We ran r2SCAN meta-GGA on a regular silicon–oxygen bond near the interface of monoclinic HfO2(001) on amorphous SiO2 (0.6 Å into the amorphous SiO2 from interface 1, total charge 0, reaction: Si-O + a free H atom → Si• + H-O) (remark: one path at one site in one model; the bonds that change differ from those named; only H's modes are counted, with one too many at the saddle; not checked against measurements) and found that its zero-point energy correction to the forward activation energy, with hydrogen is 0.057 eV, its zero-point energy of the transition state minus that of the reactant state, with deuterium is 0.040 eV, its ΔZPE of the reverse barrier with hydrogen is -0.230 eV, its zero-point energy correction to the reverse barrier for deuterium is -0.163 eV, its ZPE(final state) − ZPE(initial state), H isotope is 0.287 eV and its ΔE_ZPE (reaction, D) is 0.203 eV. When an intact Si–O bond near the interface between Al2O3 and Si(001) (0.0 Å into the Si from interface 1, the upper (001) face of Si against Al2O3, total charge 0, reaction: Si-O + HF → Si-F + H-O) is calculated with r2SCAN meta-GGA (remark: one path at one site in one model; only H's modes are counted, with one too many at the saddle; not checked against measurements), the zero-point energy correction to the forward activation energy, with hydrogen is -0.042 eV, the zero-point energy of the transition state minus that of the reactant state, with deuterium is -0.030 eV, the ΔZPE of the reverse barrier with hydrogen is -0.075 eV, the zero-point energy correction to the reverse barrier for deuterium is -0.053 eV, the ZPE(final state) − ZPE(initial state), H isotope is 0.033 eV and the ΔE_ZPE (reaction, D) is 0.023 eV. When a near-interface Ge dangling bond with three Ge back-bonds at SiO2/Ge(001) (1.1 Å into the Ge from interface 2, total charge 0, reaction: Ge-H → bare Ge + H in a nearby bond) is calculated with r2SCAN meta-GGA (remark: one path at one site in one model; the products have a lower arrangement; only H's modes are counted; not checked against measurements), the zero-point energy correction to the forward activation energy, with hydrogen is -0.059 eV, the zero-point energy of the transition state minus that of the reactant state, with deuterium is -0.042 eV, the ΔZPE of the reverse barrier with hydrogen is -0.054 eV, the zero-point energy correction to the reverse barrier for deuterium is -0.039 eV, the ZPE(final state) − ZPE(initial state), H isotope is -0.005 eV and the ΔE_ZPE (reaction, D) is -0.003 eV.